{"compound": "K₂Pu₂O₇", "space_group": "C2/c", "method": "DFT-r2SCAN", "electron effective mass along [001] [m_0]": 1.6, "effective electron mass along a* [m_0]": 17, "electron m* (∥ b) [m_0]": 29}
{"compound": "CaNi₄Zn", "space_group": "F4̄3m", "method": "DFT-r2SCAN", "ΔH_f [eV/atom]": -0.10}
{"compound": "Pd₆CuZn", "space_group": "P4/mmm", "method": "DFT-r2SCAN", "imaginary part of the interband dielectric function at 0.5 eV": 72, "imaginary part of the interband dielectric function at 0.75 eV": 40, "imaginary part of the interband dielectric function at 1 eV": 26, "imaginary part of the interband dielectric function at 1.25 eV": 25, "imaginary part of the interband dielectric function at 1.5 eV": 22, "imaginary part of the interband dielectric function at 2 eV": 17}
{"compound": "Mg₅HfIn₆", "space_group": "Immm", "method": "DFT-r2SCAN", "Hf-site V_zz [×10²¹ V/m²]": 3.34, "EFG asymmetry parameter η at the Hf site": 1, "magnitude of C_Q(Hf) [MHz]": 272, "Hf NQR frequency ν_NQR (highest line) [MHz]": 52.0}
{"compound": "Y₂NiAl₃", "space_group": "P6₃/mmc", "method": "DFT-r2SCAN", "reflectance at 450 nm [%]": 53, "reflectance at 550 nm [%]": 52, "reflectance at 633 nm [%]": 52, "reflectance at 650 nm [%]": 52}
{"compound": "ZrCoSi₂", "space_group": "Immm", "method": "DFT-r2SCAN", "mean net atomic charge of Zr from Bader analysis [e]": 1.62, "mean net atomic charge of Co from Bader analysis [e]": -1.23, "mean net atomic charge of Si from Bader analysis [e]": -0.20}
{"compound": "C₉H₁₃NO₅", "space_group": "P1̄", "method": "r2SCAN+rVV10", "volume per atom [Å³/atom]": 8.6}
{"compound": "Fr₅AuH₄", "space_group": "Immm", "method": "DFT-HSE06", "computed E_g [eV]": 2.24}
{"compound": "CH₆N₂", "space_group": "P2₁/c", "method": "r2SCAN+SOC", "hole-band spin splitting [meV]": 0.00, "spin-splitting parameter α of the valence band [eV Å]": 0.00, "conduction-band spin splitting Δ_c [meV]": 0.00, "SOC-induced spin-splitting parameter α (conduction band) [eV Å]": 0.00}
{"compound": "YHf", "space_group": "P6̄m2", "method": "DFT-r2SCAN", "number of 4d electrons per yttrium atom in filled states": 2.2, "mean energy of the filled yttrium 4d states measured from the Fermi level [eV]": -1.21, "number of 5d electrons per hafnium atom in filled states": 2.9, "mean energy of the filled hafnium 5d states measured from the Fermi level [eV]": -1.05}
{"compound": "MgIrCuIn", "space_group": "F4̄3m", "method": "DFT-r2SCAN", "number of 5p electrons per indium atom in filled states": 2.7, "mean energy of the filled indium 5p states measured from the Fermi level [eV]": -3.84}
{"compound": "CrP₂O₇", "space_group": "P2₁/c", "method": "r2SCAN+U shifted to the HSE06 gap", "computed absorption onset energy minus bandgap [eV]": 0.07, "photon energy at which the direct absorption coefficient reaches 10 μm⁻¹ [eV]": 2.28, "α_direct at λ = 589 nm [per μm]": 0.00, "η_max of an ideal 0.5 μm thick solar cell (direct transitions only) [%]": 17.8}
{"compound": "AgCoF₃", "space_group": "P1̄", "method": "r2SCAN+U", "ΔH_f [eV/atom]": -1.85}
{"compound": "ZrIr₅", "space_group": "Cmmm", "method": "DFT-r2SCAN", "K_0 [GPa]": 309}
{"compound": "RbPdRu2O8", "space_group": "C2/m", "method": "DFT-r2SCAN", "average Bader volume of Rb [Å³]": 26.0, "average Bader volume of Pd [Å³]": 12.6, "average Bader volume of Ru [Å³]": 12.5, "average Bader volume of O [Å³]": 15.5}
{"compound": "NaTlRuCl₆", "space_group": "C2", "method": "r2SCAN+rVV10", "hole mass 9° off the bc-plane normal [m_0]": 9.1, "hole mass 9° off the c-axis [m_0]": 17, "hole effective mass along the b axis [m_0]": 48}
{"compound": "HfTi₅Ga₆", "space_group": "Immm", "method": "DFT-r2SCAN", "real dielectric function ε_1(633 nm)": 2.6, "imaginary part of the dielectric constant at a wavelength of 633 nm": 17}
{"compound": "K3Ti2NbO8", "space_group": "P-3m1", "method": "r2SCAN+SOC", "hole-band spin splitting [meV]": 0.00, "spin-splitting parameter α of the valence band [eV Å]": 0.00, "conduction-band spin splitting Δ_c [meV]": 0.00, "SOC-induced spin-splitting parameter α (conduction band) [eV Å]": 0.00}
{"compound": "BiSe₂ (bismuth diselenide)", "space_group": "P1", "method": "r2SCAN shifted to the HSE06 gap+SOC", "computed absorption onset energy minus bandgap [eV]": 0.34, "photon energy at which the direct absorption coefficient reaches 10 μm⁻¹ [eV]": 1.36, "α_direct at λ = 589 nm [per μm]": 42, "η_max of an ideal 0.5 μm thick solar cell (direct transitions only) [%]": 18.6}
{"compound": "RhSnBi", "space_group": "F4̄3m", "method": "DFT-r2SCAN", "orbital-resolved DOS at E_F for Rh 4d (eV⁻¹ per Rh atom)": 0.55, "orbital-resolved DOS at E_F for Sn 5s (eV⁻¹ per Sn atom)": 0.15, "orbital-resolved DOS at E_F for Sn 5p (eV⁻¹ per Sn atom)": 0.44, "orbital-resolved DOS at E_F for Bi 6s (eV⁻¹ per Bi atom)": 0.10, "orbital-resolved DOS at E_F for Bi 6p (eV⁻¹ per Bi atom)": 0.41}
{"compound": "KTlTaCl₆", "space_group": "P3̄1c", "method": "r2SCAN+rVV10", "minimum tantalum–chlorine bond distance d_min [angstrom]": 2.41, "minimum potassium–chlorine bond distance d_min [angstrom]": 3.11, "minimum thallium–chlorine bond distance d_min [angstrom]": 3.16}
{"compound": "NiPtGe", "space_group": "P4/nmm", "method": "DFT-r2SCAN", "remark": "metallic, and in good metals electrons carry most of the heat", "κ_el at 300 K from the Wiedemann–Franz relation [W/(m·K)]": 64, "B/G": 4.58, "speed of sound (longitudinal) [km/s]": 4.44, "sound velocity v_T (shear mode) [km/s]": 1.83, "Debye sound velocity v_D [km/s]": 2.07, "Debye temperature (Θ_D) [K]": 258, "minimum lattice thermal conductivity [W/(m·K)]": 0.79}
{"compound": "Cu₃B₇O₁₃Br", "space_group": "F4̄3c", "method": "DFT-r2SCAN", "minimum boron–oxygen bond distance d_min [angstrom]": 1.43, "minimum copper–oxygen bond distance d_min [angstrom]": 2.00, "minimum copper–bromine bond distance d_min [angstrom]": 2.99}
{"compound": "Ca₂Pd₄GaSi₃", "space_group": "P4̄m2", "method": "DFT-r2SCAN", "ΔH_f [eV/atom]": -0.78}